First-principles data

At the r2SCAN+rVV10 level, the reaction O-InEt2* + H2O → O-InEt(OH)* + C2H6 (co-reactant's ligand exchange; following O-H* + InEt3 → O-InEt2* + C2H6; the grafted In is bonded to one O and one OH of the surface) on hydroxylated wurtzite ZnO(0001) with 5.6×10¹⁴ cm⁻² bridging OH groups (lateral cell area of 1.08 nm²) (remark: the polar slab has an unscreened field) shows a length of the new In-O bond in the product of 2.10 Å and a length of the new H-O bond in the product of 0.97 Å.